Ag3 S1 Se3 V1 in R3m, rhombohedral was studied in r2SCAN+rVV10, where its nearest neighbours (V–S) equals 2.21 Å, its nearest neighbours (V–Se) equals 2.40 Å and its nearest neighbours (Ag–S) equals 2.46 Å.
Within DFT-r2SCAN, La3Ag2In in P4/mmm is found to have a nearest neighbours (La–Ag) of 3.30 Å and a nearest neighbours (La–In) of 3.42 Å.
Within r2SCAN+U, NiTi2O5 in C2/c is found to have a nearest neighbours (Ti–O) of 1.82 Å and a nearest neighbours (Ni–O) of 2.06 Å.
Ag3 Au3 Ga2 in Cmcm, orthorhombic was studied in DFT-r2SCAN, where its nearest neighbours (Au–Ga) equals 2.58 Å and its nearest neighbours (Ag–Au) equals 2.78 Å.